First-principles data

crystal & symmetry & functional & remark & ΔE_mix vs. Imm2 GaO and Imm2 AlO [meV/atom] \\
\hline
AlGa3O4 & P1, no. 1 & HSE & doubtful: it includes the strain energy of another functional's geometry & -24.05 \\